DFT results

When K2SnH6 (Fm-3m, No. 225) is calculated with HSE06, the E_form is 0.00 eV/atom.